monoclinic gallium sesquioxide, vacancy–Ca defect pair ($\mathrm{V_{O}}$–$\mathrm{Ca_{Ga}}$), charge +2, spin 1/2, on the Ga site with 4 O at a mean 1.84 Å and the O site with 3 Ga at a mean 1.91 Å, about C1 symmetry, nucleus: Ga with 4 O at 1.81 to 1.90 Å, 1.9 Å from the atom with the most spin
functional: PBEsol on HSE06 geometries
remark: the isotropic part lacks core polarization
isotropic ⁶⁹Ga hyperfine coupling a: -62.6 MHz
axial ⁶⁹Ga hyperfine coupling b (A∥ = a + 2b): -1.29 MHz

wurtzite GaN (space group P63mc), Ca on Ga's site next to Mn on Ga's site, charge 0, spin 3/2, about Cs symmetry, nucleus: Ga with 4 N at 1.93 to 1.95 Å, 3.23 Å from the atom with the most spin, mean of 2 alike
functional: PBEsol on HSE06 geometries
remark: the isotropic part lacks core polarization
isotropic ⁶⁹Ga hyperfine coupling a: 27.1 MHz
axial ⁶⁹Ga hyperfine coupling b (A∥ = a + 2b): 2.01 MHz